- Ca2 Co1 O6 Zn1 (space group C2/m): DFT (r2SCAN) average Co-site bond length (6 nearest neighbors) 1.841 angstrom
- Co1 Na2 O4 Sc1 (space group P2/m): DFT (r2SCAN) average Co-site bond length (6 nearest neighbors) 1.995 angstrom